SO3 (P21/c), +2% biaxial strain in the (010) plane by PET-OMAD-S+D3(BJ) (machine-learned potential) (remark: without LO-TO splitting) => highest zone-center phonon frequency 1483 cm⁻¹